First-principles data

With the Boltzmann equation for a metal (on r²SCAN's electron-phonon coupling, with PBEsol's spin-orbit correction), we obtain for YAuIn2 in Cmcm (spin-orbit: if heavy) a phonon-limited resistivity at 300 K in r2SCAN, with any correction for spin-orbit coupling of 39.80 μΩ cm, a phonon-limited resistivity at 300 K along the best direction of 31.12 μΩ cm, a ratio of the highest to the lowest resistivity by direction of 1.63, a mean free path of electrons at 300 K in r2SCAN, with any correction for spin-orbit coupling of 6.5 nm, a Drude lifetime of the electrons at 300 K in r2SCAN, with any correction for spin-orbit coupling of 8.9 fs and a resistivity at 300 K of a square wire 8 nm wide in r2SCAN, with any correction for spin-orbit coupling of 47.5 μΩ cm.

Calculations on B2 titanium monocarbide with r²SCAN, from the Fermi surface yield a mean plasma frequency of 6.32 eV.

With r²SCAN+rVV10, we obtain for InN4PZn2 in Pmn2_1, No. 31 a net moment of 0.0 μB/atom.

Calculations on Ru3Ta2Y in P-3m1, No. 164 with r²SCAN yield a volume of 17 Å³/atom.